Simulation summary

When gas-phase ligand exchange between WBr5 and AlI3 to form WBr4I and AlBrI2 is calculated with ωB97X-D3(BJ), the new W–I bond length in the first product is 2.56 Å, the Mayer bond order of the new W-I bond in the first product is 1.30, the Hirshfeld charge of W in the first product is 0.35 e, the Al-Br distance (new bond, second product) is 2.23 Å, the MBO of the newly formed Al–Br bond in product 2 is 1.26 and the Hirshfeld (stockholder) charge on the second product's Al atom is 0.38 e.